Simulation summary

r2SCAN+rVV10 run on Ir_4 on TiN(111):O, with O in all sites of the next N layer, minimum-energy configuration found, non-reacted with the surface (remark: this method missed its lab check; an idealized termination) finished: per-atom energy with the bulk metal as zero = 3.44 eV, cluster binding energy per atom with respect to atoms in vacuum (> 0 if bound) = 4.13 eV
transition-state theory on rev-vdW-DF2 on r2SCAN+rVV10 geometries run on amorphous Si4O5N2, one NH3 molecule (remark: not checked against measurements; a learned potential made the glass; uncertain by an order of magnitude or more; a real film may be far more permeable; in some cells a lower path may be missing, or one of the path's saddles is unconfirmed, so the barrier may be too low) finished: log10 of the permeability coefficient in mol/(m·s·Pa) at infinite dilution and 200 °C, median over 5 simulation cells = -27.2, log10 of the permeability coefficient in mol/(m·s·Pa) at infinite dilution and 400 °C, median over 5 simulation cells = -23.8, log10 of the permeability coefficient in mol/(m·s·Pa) at infinite dilution and 900 °C, median over 5 simulation cells = -20.2
DFT-r2SCAN run on monoclinic ZrO2 (P21/c), As on Zr's site, charge +1 (remark: such values missed their lab check, which had only other elements) finished: Zr 3d binding energy shift relative to defect-free bulk in the initial-state approximation (single atom 3.9 Å from the defect centre) = 0.47 eV
r2SCAN+rVV10 run on hydrogenated amorphous silicon (a-Si:H) containing 10% hydrogen (H12Si108 supercell), one H2 molecule, at the bottleneck of one cell, ring of 7 Si atoms, centered 1.97 Å from the nearest atom of the unperturbed glass, shortest H–Si distance 1.94 Å (remark: a learned potential made the glass; for the intact gas, which may also react with the glass) finished: hop length d over the migration barrier = 5.5 angstrom, maximum net host-atom displacement Δr_max for the jump = 0.4 angstrom, single-hop migration barrier from the shallower site (coarser settings) = 0.44 eV, migration energy E_m for that individual jump from its deeper side, computed with coarser settings = 1.67 eV
RPBE//r2SCAN+rVV10 run on S adsorbed on clean Mo(100), coverage 7.6 nm⁻², reaction S(g) → S(surface), 0.79 nm² slab cell (remark: r2SCAN+rVV10 missed its lab check; r2SCAN+rVV10's magnetism here may be an artefact) finished: average reaction energy from zero to this coverage = -5.50 eV
PBEsol on r2SCAN+rVV10 geometries run on rutile-structured TiO2 with 2 erbium substituted for titanium and 1 missing oxygen atom per 12 formula units, lowest-energy config. found, stress = 0, SG Pm, ideal rutile axes a ≤ b (remark: this method missed its lab check; the rutile cell can't hold a distortion that may lower it; its symmetry isn't settled) finished: optical dielectric constant along the a axis = 5.86, ε_∞ along b = 5.86, ε_∞ along c = 6.50
ωB97M-V/SMD//B3LYP-D4 run on first transition state in the aqueous oxidation of the Si-Si bond of SiF-Si across the dimer of a nine-atom cage cut from Si(100) and capped with H (a cluster model of silicon) by HO2⁻, 3 further explicit waters, etchant at 1 mol/L, multistep oxidation; at this point: Si-O forms and H transfer finished: Si–Si(leaving group) Wiberg bond index = 0.93, q_IAO(central Si) = 0.67 e, leaving-silicon IAO charge = 0.02 e, WBI(Si–O, forming) = 0.21
r2SCAN + Boltzmann transport with a constant relaxation time run on NbNiGe (Pnma), r2SCAN-optimized geometry with lattice parameters b < a < c (remark: this method missed its lab check on Hall coefficients for a constant mean free path; so anisotropic that a polycrystal's value can lie far from the mean) finished: low-field Hall coefficient R_0 for H ∥ a at T = 295 K = -2.29 ×10⁻¹⁰ m³/C, weak-field ordinary Hall coefficient at 295 K with the magnetic field along the b axis = 0.315 ×10⁻¹⁰ m³/C, R_H (ordinary, B → 0, B ∥ c, T = 295 K, negative if electron-like) = -4.01 ×10⁻¹⁰ m³/C, directional mean of the ordinary Hall coefficient for ω_cτ ≪ 1 at 295 K (R_H < 0 for electrons) = -2.00 ×10⁻¹⁰ m³/C
rev-vdW-DF2 run on SiBr2(CH3)2(ads) on W(110) (remark: this method missed its lab check) finished: chemisorption or physisorption energy (negative if bound) = -0.90 eV, E_form using CH4, SiH4, HBr and H2 gases as references = -2.26 eV
transition-state theory on rev-vdW-DF2//r2SCAN+rVV10 run on bare amorphous Al2O3, ligand transfer O* + SO2Cl2 → O-SO2Cl* + Cl*, which hands Cl to a top Al atom (originally bonded to 3 O), 1.11 nm² cell (remark: not checked against measurements; a higher saddle may lie on the way; one patch of a glass that a learned potential made) finished: log10 of the gas-surface reaction rate per open site in s⁻¹ at 1 Torr and 150 °C, gas phase as the initial state = 1.8, log10 of the gas-surface reaction rate per open site in s⁻¹ at 1 Torr and 250 °C, gas phase as the initial state = 1.6, log10 of the gas-surface reaction rate per open site in s⁻¹ at 1 Torr and 350 °C, gas phase as the initial state = 1.5, log10 of the rate constant (s⁻¹) from the adsorbed state at 150 °C = 7.0, log10 of the rate constant (s⁻¹) from the adsorbed state at 250 °C = 8.3, log10 of the rate constant (s⁻¹) from the adsorbed state at 350 °C = 9.2
DFT-r2SCAN run on t-Hf0.5Zr0.5O2 (space group P42/nmc) co-doped with 6.25% Al and 3.12% Ge on cation sites plus 1.56% compensating V_O per O site, relaxed lattice parameters and positions (zero stress), one Zr15Hf14Al2GeO63 SQS, no configurational averaging (remark: the same calculation in r2SCAN+rVV10 missed its lab check; the tetragonal cell is distorted, and is tetragonal only on average) finished: average clamped static dielectric constant = 29.4, lowest eigenvalue of the clamped static dielectric tensor = 19.7, intermediate principal static dielectric constant (strain-clamped) = 33.6, largest principal low-frequency dielectric constant, clamped (fixed strain) = 34.7
PBE0-D3(BJ)//ωB97X-D3(BJ) run on electron-attachment-induced CO loss from gas-phase SiH2(CO) giving SiH2⁻ (remark: not checked against measurements) finished: thermodynamic threshold energy at 0 K = 0.11 eV